Calculated properties

Formula & Space group & Case & Method & Remark & Result \\
\hline
GaCr2C & R3m & (11-20) face, 8.5 Å thick film & PBEsol & doubtful: differences from other cells or methods may come from unequal k-meshes, smearings or other settings & highest spin magnetic moment among all atomic sites 1.892 Bohr magnetons \\
CoKCl3 & P63/mmc & - & vdW-DF2 & doubtful: it includes the strain energy of another functional's geometry & formation energy per atom -1.5 eV atom⁻¹ \\
orthorhombic MgSiO3 perovskite & - & substitutional Pt impurity at the Mg site, 1 out of 8 & PBEsol & - & ΔE_sub 9.2 eV \\
MgGd3AlS7 & P63 & - & r2SCAN & - & highest spin magnetic moment among all atomic sites 7.004 Bohr magnetons \\
AlNbTi & P63/mmc & (11-20) face, 9.2 Å thick film & r2SCAN & - & vacuum work function 4.5 eV \\
HfZr5In4 & P4/mmm & (110) surface, 6.6 Å film & r2SCAN+SOC & - & vacuum work function 3.9 eV \\
PtZrSSe3 & Pm & - & sX-LDA & - & calculated direct gap E_g,dir 0.787 eV \\
Ir3Si & I4/mcm & - & optB88-vdW & - & electronic density of states near the Fermi level (within about 0.4 eV) 0.584 states/eV per atom \\
ScNi4As2 & P42/mnm & Y substituting for Sc, 1 in 4 & r2SCAN+rVV10 & - & electronic density of states near the Fermi level (within about 0.4 eV) 0.702 states/eV per atom \\
SnFeMnTa & F-43m & (110) face, 8.6 Å thick film & r2SCAN & - & surface energy γ 1.3 J/m² \\
NiIrY2 & Fm-3m & substitutional Zr impurity at the Y site, 1 out of 16 & PET-OMAD-S (machine-learned potential) & - & ΔE_sub -0.1 eV \\
Ag2CdSnS4 & I-42m & Bi substituting for S, 1 in 16 & PBEsol+D3 & - & calculated energy gap between occupied and unoccupied states 0.000 eV \\
SrBiAs & Cmcm & neutral Bi vacancy, 30-atom cell, from the pure elements & HSE06 & doubtful: it includes the strain energy of another functional's geometry & defect formation energy 0.6 eV \\
ordered InP0.5Sb0.5 & I-42d & - & GAM & - & bulk modulus B_0 41 GPa \\
ordered Ge0.5Si0.5O2 & P-421m & neutral missing Si atom, 24-atom supercell & PBEsol & doubtful: the moment doesn't fit the electron count, so bands are partly filled on this k-mesh & total spin magnetic moment of the cell 3.655 Bohr magnetons; highest spin magnetic moment among all atomic sites 0.361 Bohr magnetons \\
Au3Pd4Ti4 & I4/mmm & (101) face, 9.9 Å thick film & r2SCAN & - & calculated energy band gap 0.0 eV \\
Tl3TeO3F3 & R3 & substitutional Cd impurity at the Tl site (next to 3 F and 3 O), 1 out of 9 & SevenNet-0 (machine-learned potential) & - & ΔE_sub -0.3 eV \\
Zr2N2O & I4/mmm & (100) face, 10.0 Å thick film & HISS & - & valence band maximum below the vacuum level 5.6 eV \\
Au2Pd2Mo & P-3m1 & (10-10) face, 7.2 Å thick film & HSE06 & - & electronic density of states near the Fermi level (within about 0.2 eV) 0.491 states/eV per atom \\
Pd2Mg & Pnma & (010) face, 8.2 Å thick film & LDA & doubtful: it includes the strain energy of another functional's geometry & surface energy γ 1.7 J/m² \\
VZnGa2 & I-4m2 & - & PET-OMat-S (machine-learned potential) & - & bulk modulus B_0 105 GPa \\
Cu5Ag & Amm2 & (010) face, 5.3 Å thick film & HSE06 & doubtful & electronic density of states near the Fermi level (within about 0.2 eV) 0.328 states/eV per atom \\
PdSbF6 & Fm-3m & neutral missing Pd atom, 32-atom supercell & PBEsol+DMFT & - & largest lasting magnetic moment of any d shell in the paramagnetic regime 1.866 Bohr magnetons; maximum short-time (τ = 0) d-shell moment 1.903 Bohr magnetons \\
PtSe2Br2 & - & freestanding sheet & r2SCAN & - & E_vac − E_CBM 5.4 eV \\